Computed values

## HfN/2.4 nm HfO2/0.5 nm SiO2 gate stack whose O layer contains 2 C and 1 N
VASP (PBE) results
VGS(th): 0.145 V
log10(JG): -4.70 A/cm²
effective work function φ_eff: 4.35 eV